Simulation summary

Crystal, System, Functional, Remark, "Reaction energy with the products still adsorbed, referenced to the separated reactants [eV]"
clean Ru(0001) surface, "reaction HfCp2Me2 → Hf(C5H5)Me2* + C5H5* (HfCp2Me2 = bis(cyclopentadienyl)dimethylhafnium) at a full inhibitor layer of bis(dimethylamino)dimethylsilane (bound by SiMe2(NMe2)2 → SiC6H17N2* + ½ H2; 1.9 per nm²), less one molecule per cell,, 1.57 nm² supercell", rev-vdW-DF2//r²SCAN+rVV10, "not checked against measurements; a product has no bond to the surface, and might desorb", -0.18